DFT results

## monoclinic NiPt4Co2Fe (P2/m)
EAM (force field) results
bulk modulus: 224 GPa